According to HSE06, the (11$\bar{2}$0) facet of MgHgZn$_2$S$_4$ (R3m) (slab thickness = 3.9 Å) has a theoretical smallest direct gap of 3.589 eV.
According to r2SCAN+SOC, Ta$_2$WMo$_2$Si$_3$ (C2/c) has a mean density of states in a window of roughly ±0.4 eV centred on E$_F$ of 0.464 states/eV per atom.
According to r²SCAN, the (101) facet of Ta$_2$Ge (I4/mcm) (slab thickness = 6.0 Å) has an E$_{vac}$ − E$_F$ of 4.0 eV.
At the r²SCAN level, the (010) facet of BaMg$_5$Pt$_2$ (Immm) (slab thickness = 4.1 Å) shows a theoretical band gap E$_g$ of 0.0 eV.
At the PBEsol level, the (10-10) surface of Fe2Co3Ga (P-3m1) (10.3 Å film) shows an E$_{vac}$ − E$_F$ of 4.5 eV.
At the r²SCAN level, ZrTi$_2$Re$_8$Al (P3m1) shows a formation energy from the elements of -0.3 eV atom⁻¹.
According to PET-MAD-S 1.6 (machine-learned potential), Al3BAs4 (Cm) has a bulk modulus K of 79 GPa.
At the r²SCAN level, the point defect In$_{Cr}$ in CrIr$_3$ (Pm$\bar{3}$m) (1 of 8 replaced) shows an a-axis length of 3.824 Å, a mean dopant–neighbour distance over the 12 closest atoms of 2.777 Å and a per-atom volume change ΔV/V$_0$ of 1.418 %.
According to HSE06, the neutral point defect V$_{Ge}$ in Yb$_2$SnGe$_2$ (P4/mbm) (30-atom host supercell, chemical potentials taken from the elemental phases) (remark: doubtful: it includes the strain energy of another functional's geometry) has an E$_f$ of 0.6 eV.
At the LDA level, the (001) surface of ScHfAg (Pnma) (6.0 Å film) shows an E$_{vac}$ − E$_F$ of 3.2 eV.
According to r2SCAN-L, the (11$\bar{2}$0) facet of SrCu$_2$Sn (R$\bar{3}$m) (slab thickness = 8.9 Å) has a mean density of states in a window of roughly ±0.2 eV centred on E$_F$ of 0.340 states/eV per atom.
At the HSE06 level, the neutral point defect v$_{V}$ (site 2 of 2) in V$_4$AuCuC$_2$ (P$\bar{6}$m2) (periodic cell with 32 atoms) shows a mean density of states in a window of roughly ±0.4 eV centred on E$_F$ of 0.503 states/eV per atom.
According to LDA, Hf$_8$C$_2$N$_3$ (C2/m) has a mean density of states in a window of roughly ±0.4 eV centred on E$_F$ of 0.443 states/eV per atom.
At the r2SCAN+SOC level, a neutral Ti vacancy in Hf3NbTi2C6 (C2/m) (24-atom cell) shows a mean density of states in a window of roughly ±0.4 eV centred on E$_F$ of 0.290 states/eV per atom.
At the PBEsol level, the (11$\bar{2}$0) facet of Sr$_2$NiGe (R3m) (slab thickness = 6.3 Å) shows a surface energy γ of 0.8 J m⁻².
At the PBEsol level, the point defect Si$_{Zn}$ in wolframite-type ZnMoO$_4$ (1 of 4 replaced) (remark: doubtful: two programs disagree under PBEsol) shows a largest single-site spin moment (m$_{max}$) of 0.366 μB.
According to PET-OMat-S+D3(BJ) (machine-learned potential), the point defect In$_{Sn}$ (site 5 of 5) in Sn$_5$S$_9$Se (P3m1) (1 of 15 replaced) has a substitutional energy of 0.6 eV.
At the HSE06 level, the (100) facet of CaHfIr (P4/nmm) (slab thickness = 9.0 Å) shows a mean density of states in a window of roughly ±0.2 eV centred on E$_F$ of 0.602 states/eV per atom.
At the r²SCAN level, the (010) surface of RhBi2 (P21/c) (10.2 Å film) shows a surface energy γ of 0.8 J m⁻².
At the PBEsol level, HfTaFe$_2$Ga$_{10}$ (I4/mmm) shows a formation energy from the elements of -0.3 eV atom⁻¹.
At the HSE12s level, the (010) surface of InGa4As5 (Cm) (6.1 Å film) shows an ionisation energy of 5.5 eV.
According to PET-OMat-S (machine-learned potential), the point defect Te$_{Bi}$ in RbKAuBi (Ama2) (1 of 8 replaced) has a substitutional energy of -0.8 eV.
According to r²SCAN, KScSeS (C2/m) has a density of 3.299 g/cm³, an avg. NN distance r$_{NN}$ of 2.792 Å, an a-axis length of 14.98 Å, a unit cell dimension b of 3.914 Å, a c lattice constant of 6.773 Å and a cell angle beta (conventional cell) of 98.53 deg.
According to HSE06, the (100) surface of SrPtAgGa2 (P4/nmm) (4.4 Å film) has an E$_{vac}$ − E$_F$ of 3.2 eV.